| compound | space group | case | functional | remark | result |
|---|---|---|---|---|---|
| white tin (Sn) | - | +1.5% [100] uniaxial strain, lateral dimensions fixed | GFN1-xTB (tight binding) | doubtful | energy relative to the unstrained structure -65.16 meV/atom; σ (uniaxial, tension positive) -10.20 GPa |
| Mo1 Se1 Te1 | Pm, monoclinic | - | HSE06+D3(BJ) | - | calculated minimum direct band gap 1.558 eV; Voigt–Reuss–Hill shear modulus 44.71 GPa; isotropic Young's modulus in the Voigt–Reuss–Hill (VRH) scheme 107.7 GPa; isotropic Poisson ratio (VRH) 0.204 |
| Hf2 Se4 Sn1 Te2 | C2/m, monoclinic | - | HSE06+D3(BJ) | - | ΔHf -0.94 eV per atom |
| Ni2 Si2 Ta1 | Fmmm, orthorhombic | - | hybrid DFT (HSE06) | - | average volume per atom 12.6 Å³ per atom |